Calculated properties

With vdW-DF2, we obtain for the (10-10) surface of ZrRhGa [P-62m] (6.2 Å film) a work function of 4.21 eV.

Calculations on a neutral vacancy on the tellurium sublattice (site 1 of 2) in Y4SiPTe2 [P2/m] (periodic cell with 32 atoms) with r2SCAN yield a density of states within about 0.4 eV of the Fermi level of 0.344 states/eV per atom.